Al2NP in #156 by PET-MAD-S 1.6 (machine-learned potential) → volume 15 Å³ per atom
MnCo in P4/mmm, on the lattice of MnPd by DFT-PBEsol → mean distance to the nearest neighbour 2.676 Å, mean distance from the Co site to its 12 nearest neighbours 2.706 Å
Sb5As3 in #160 by DFT-PBE → lattice constant a 8.349 Å, lattice constant c 11.28 Å, density 6.098 g/cm³, mean distance to the nearest neighbour 2.781 Å
Mo2WNbS8 in #156, biaxial ε_∥ = +1.5%, (0001) plane by PBE+D3(BJ) (remark: doubtful: the average over energy may be far from the value at the Fermi level itself, and can even change the other way) → density of states within about 0.4 eV of the Fermi level 0.191 states/eV per atom
TiZr2HfO8 in #111, biaxial ε_∥ = +0.75%, (001) plane by PET-OMat-S+D3(BJ) (machine-learned potential) → energy relative to the unstrained cell 1.536 meV/atom, mean in-plane stress, positive in tension 2.944 GPa
ZnPbSiS4 in #160, pressurized to 3 GPa by PBE+D3(BJ) → change in volume -7.727 %
orthorhombic chromium monoboride, under uniaxial strain of +2% in the [010] direction, other dimensions fixed by PET-OMat-S (machine-learned potential) (remark: without LO-TO splitting) → highest zone-center phonon frequency 815 cm⁻¹
CoRu2Hf3As3 in #38, biaxial ε_∥ = -0.75%, (001) plane by DFT-PBE → volume 16 Å³ per atom